At the scalar-relativistic r²SCAN level, an isolated pair of neutral Lu and Hg atoms (lowest electronic state found) shows a highest occupied molecular orbital (HOMO) energy at r = 0.45 Å of -3.64 eV, a highest occupied molecular orbital (HOMO) energy at r = 0.5 Å of -2.79 eV, a highest occupied molecular orbital (HOMO) energy at r = 0.6 Å of -3.91 eV, a highest occupied molecular orbital (HOMO) energy at r = 0.7 Å of -3.91 eV, a highest occupied molecular orbital (HOMO) energy at r = 0.8 Å of -3.92 eV and a highest occupied molecular orbital (HOMO) energy at r = 0.9 Å of -3.82 eV.